Computed values

Calculations on a wurtzite AlN(0001) thin-film capacitor with its top and bottom W(110) electrodes shorted together (8 cation planes thick, bcc W strained to fit the film, abrupt single-domain model, polarized from bottom to top, with one N vacancy in the layer of cation plane 6 from the bottom, one per 42 Å², neutral cell) with RPBE on r2SCAN+rVV10 geometries (remark: not checked against measurements) yield a defect formation energy of the vacancy (chemical potential from N₂ at 0 K, no correction applied) of 4.57 eV.